Simulation summary

We ran HISS on an N vacancy with added H and F near the interface of Al2O3 on GaN(0001) (depth 1.5 Å in the GaN, Ga-polar (0001) face against Al2O3, interface 1) (remark: one site in one model; one charge is only metastable; includes a wider rearrangement of the stack; an unsure charge correction; the same calculation in HSE06 missed its lab check) and found that its ε(-1/-3) − E_VBM, GaN is 4.18 eV.